pristine Rh(111), Cl atom (bonded to 3 Rh of the surface) of the adsorbed product of the step MoCl5 → MoCl4* + Cl*, coverage 1.01 per nm²
functional: r2SCAN+rVV10
remark: the product may have lower forms
shortest bond length Cl-Rh (to the surface): 2.43 Å
longest bond length Cl-Rh (to the surface): 2.44 Å
height above the adsorbate-free surface's top heavy atom: 1.9 Å